| crystal | symmetry | method | result |
|---|---|---|---|
| ScMnCoGe2 | I-4m2 | r²SCAN+SOC | orbital magnetic moment of scandium with spins along c -0.003 μ_B; orbital magnetic moment of manganese with spins along c 0.018 μ_B; orbital moment of Sc for a-axis magnetisation -0.008 μ_B; orbital moment of Mn for a-axis magnetisation 0.019 μ_B |
| FeRh4Zn2Sn | P4/mmm | r²SCAN+SOC | orbital magnetic moment of iron with spins along c 0.059 μ_B; orbital magnetic moment of rhodium with spins along c 0.014 μ_B; orbital moment of Fe for a-axis magnetisation 0.057 μ_B; orbital moment of Rh for a-axis magnetisation 0.014 μ_B |
| RbZrVF7 | Cmcm, #63 | r²SCAN+SOC | orbital magnetic moment of vanadium with spins along c -0.033 μ_B |
| HfMo2Fe9 | R-3m, #166 | r²SCAN+SOC | orbital magnetic moment of hafnium with spins along c -0.033 μ_B; orbital magnetic moment of molybdenum with spins along c 0.005 μ_B; orbital moment of Hf for a-axis magnetisation -0.032 μ_B; orbital moment of Mo for a-axis magnetisation 0.007 μ_B |
| CrNiRhIr | Pmm2 | r²SCAN+SOC | orbital magnetic moment of rhodium with spins along the b axis 0.048 μ_B; orbital magnetic moment of iridium with spins along the b axis 0.109 μ_B; orbital magnetic moment of nickel with spins along c 0.046 μ_B |
| Sc8CoPd2 | C2/m | r²SCAN+SOC | orbital moment per Co atom for M ∥ [1 0 0.18] 0.044 μ_B |
| RbGdSe4 | P4/nbm, #125 | r²SCAN+SOC | orbital magnetic moment of gadolinium with spins along c 0.015 μ_B; orbital moment of Gd for a-axis magnetisation 0.019 μ_B |
| NiPt | Pmmn, #59 | r²SCAN+SOC | orbital magnetic moment of nickel with spins along c 0.036 μ_B; orbital magnetic moment of platinum with spins along c 0.096 μ_B; orbital moment of Ni for a-axis magnetisation -0.005 μ_B; orbital moment of Pt for a-axis magnetisation 0.128 μ_B |